Simulation summary

We ran RPBE//rev-vdW-DF2 on cyclo[C(CHCH3)CHCHCHCH] adsorbed on Ru(10-11) (remark: the same calculation in rev-vdW-DF2 missed its lab check on binding energies) and found that its harmonic free energy of adsorption at 10 Pa and 200 °C is -0.51 eV, its harmonic free energy of adsorption at 10 Pa and 300 °C is -0.21 eV and its harmonic free energy of adsorption at 10 Pa and 400 °C is 0.10 eV.
When a surface O atom (bonded to H and Si, and to Hf of the adsorbate; level with the adsorbate-free surface's top heavy atom) beside the adsorbed product of the step O-HfCl3* + glycol → O-HfCl2(OCH2CH2OH)* + HCl (earlier: HfCl4 binds at O-H and loses Cl as HCl) on α-cristobalite SiO2(101) with 4.9 single silanols per nm² (coverage 0.61 per nm²) is calculated with PBEsol ΔSCF on r2SCAN+rVV10 geometries (remark: its lab check passed, but had no case like this; the product may have lower forms), the O 1s core-level binding energy (CLBE, from the surface's pre-adsorption vacuum level, aligned to one measured peak) is 539.46 eV and the O 1s relative binding energy (substrate line set to zero) is 1.52 eV.